r²SCAN with spin–orbit coupling predicts that PtSrGeO<sub>6</sub> (space group #163) has a magnetocrystalline anisotropy constant of -18.8 MJ/m³ and a magnetic anisotropy energy (MAE) of -14 meV per magnetic atom.
r²SCAN with spin–orbit coupling predicts that GaAlCrF6 (space group C2) has a magnetocrystalline anisotropy constant of 0.50 MJ/m³, a magnetic anisotropy energy (MAE) of 0.42 meV per magnetic atom, an anisotropy field of 3.7 T, a hardness parameter κ of 2.30, a BH_max limit of 24 kJ/m³ and a magnetic polarization J (spin only) of 0.35 T.